Calculated properties

SevenNet-0+D3(BJ) (machine-learned potential) gives F6K2Pd in Fm-3m, #225 a lowest zone-center optical phonon frequency (negative if imaginary) of 24.15 1/cm.

PET-OMat-S (machine-learned potential) gives CoCu3 in R-3m a lowest zone-center optical phonon frequency (negative if imaginary) of 83.65 1/cm.